Computed values

- Zr2Ru [Fd-3m]: DFT (r2SCAN) area-averaged γ of the equilibrium crystal shape (ECS) 1.85 J m⁻², flatness of the Wulff polyhedron 1, elongation of the equilibrium crystal shape 1, sphericity Ψ of the equilibrium particle shape 0.99, formation energy of a 5-nanometer particle -0.088 eV/atom